When CH2NC(CH3)NCH* → CHNC(CH3)NCH* + H* on Al/Co-terminated CoAl(110) is calculated with r²SCAN+rVV10//rev-vdW-DF2 (remark: not checked against measurements; the slab's lower magnetic state isn't used), the reaction energy with each species adsorbed separately is -0.43 eV.
When *MoO(NH3)Cl2 → *MoO(HCl)(NH2)Cl on β-Mo2N(001) (Mo/N termination) is calculated with r²SCAN+rVV10//rev-vdW-DF2 (remark: this method puts whole depositions too far uphill), the reaction energy with each species adsorbed separately is 1.57 eV.